formula & theory & remark & result \\
\hline
CO adsorbed on the Si-terminated (112) surface of tetragonal MoSi$_2$ & rev-vdW-DF2 & - & zero-point energy change on adsorption 0.07 eV; net Bader charge on the adsorbate -0.41 e; work function change on adsorption (one adsorbate per 1.24 nm²) 0.19 eV; highest harmonic wavenumber of the adsorbate 1905 cm-1 \\
Al(CH$_3$)Cl$_2$ on Mo(321) & rev-vdW-DF2 & some starts fell apart, so it may be short-lived & zero-point energy change on adsorption -0.01 eV; net Bader charge on the adsorbate -0.48 e; work function change on adsorption (one adsorbate per 1.11 nm²) -0.04 eV; highest harmonic wavenumber of the adsorbate 3012 cm-1 \\
Al(CH3)3 adsorbed on Ru(0001) & rev-vdW-DF2 & some starts fell apart, so it may be short-lived & zero-point energy change on adsorption -0.03 eV; net Bader charge on the adsorbate 0.36 e; work function change on adsorption (one adsorbate per 1.02 nm²) -0.97 eV; highest harmonic wavenumber of the adsorbate 3005 cm-1 \\
BHCl2 adsorbed on W(110) & rev-vdW-DF2 & - & zero-point energy change on adsorption 0.01 eV; net Bader charge on the adsorbate -0.82 e; work function change on adsorption (one adsorbate per 1.14 nm²) -0.24 eV; highest harmonic wavenumber of the adsorbate 1919 cm-1 \\
Al(EtCp)Cl2 adsorbed on Al/Ir-terminated IrAl(110) & rev-vdW-DF2 & - & zero-point energy change on adsorption -0.02 eV; net Bader charge on the adsorbate -0.28 e; work function change on adsorption (one adsorbate per 1.79 nm²) -0.20 eV; highest harmonic wavenumber of the adsorbate 3063 cm-1 \\
SiCl$_3$CH$_3$(ads) on TiSi$_2$(021) (C49 structure, Si termination, a < c < b) & rev-vdW-DF2 & - & zero-point energy change on adsorption 0.01 eV; net Bader charge on the adsorbate -0.05 e; work function change on adsorption (one adsorbate per 1.36 nm²) 0.04 eV; highest harmonic wavenumber of the adsorbate 3035 cm-1 \\
BH2OC(CF3)(CHC(CF3)(O)) adsorbed on Rh(111) & rev-vdW-DF2 & a bond is so stretched that an adsorbate may be little more than its pieces; some starts fell apart, so it may be short-lived & zero-point energy change on adsorption -0.22 eV; net Bader charge on the adsorbate -0.73 e; work function change on adsorption (one adsorbate per 1.57 nm²) 0.23 eV; highest harmonic wavenumber of the adsorbate 3003 cm-1 \\
HCHO adsorbed on the Si-terminated CoSi$_2$(111) surface & rev-vdW-DF2 & - & zero-point energy change on adsorption 0.1 eV; net Bader charge on the adsorbate -1.29 e; work function change on adsorption (one adsorbate per 1.12 nm²) -0.33 eV; highest harmonic wavenumber of the adsorbate 3006 cm-1 \\
CO adsorbed on Co/Si-terminated CoSi(100) & rev-vdW-DF2 & - & zero-point energy change on adsorption 0.08 eV; net Bader charge on the adsorbate -0.24 e; work function change on adsorption (one adsorbate per 1.17 nm²) 0.23 eV; highest harmonic wavenumber of the adsorbate 1983 cm-1 \\
CH$_3$I adsorbed on the Si-terminated (112) surface of tetragonal WSi$_2$ & rev-vdW-DF2 & - & zero-point energy change on adsorption 0.02 eV; net Bader charge on the adsorbate 0.11 e; work function change on adsorption (one adsorbate per 1.24 nm²) -0.60 eV; highest harmonic wavenumber of the adsorbate 3102 cm-1 \\
SiCl$_4$ on Ir(111) & rev-vdW-DF2 & - & zero-point energy change on adsorption 0.02 eV; net Bader charge on the adsorbate 0.01 e; work function change on adsorption (one adsorbate per 1.03 nm²) -0.46 eV; highest harmonic wavenumber of the adsorbate 594 cm-1 \\
SiCl$_3$I adsorbed on the Si-terminated TiSi(210) surface (b < c < a) & rev-vdW-DF2 & - & zero-point energy change on adsorption 0.01 eV; net Bader charge on the adsorbate -0.12 e; work function change on adsorption (one adsorbate per 0.97 nm²) -0.24 eV; highest harmonic wavenumber of the adsorbate 572 cm-1 \\